formula, space group, system, theory, remark, result
CS2, P42/mnm, at 0.5 GPa, PBEsol+D3(BJ), -, average volume per atom 22.1 Å³/atom
C7H4I2Se, #11, lattice fixed to that of C7H4Br2Se, r2SCAN+D3(BJ)-ATM, doubtful, hole eff. mass (directional harmonic avg.) 1.220 m_e
ordered GaAs0.2Sb0.8, #82, -, r2SCAN, -, "speed of sound (shear waves, polycrystal) 2.585 km s⁻¹; elastic Debye temperature θD 282.6 K"
Sn2TeS6, #162, -, LDA, -, hole eff. mass (directional harmonic avg.) 1.754 m_e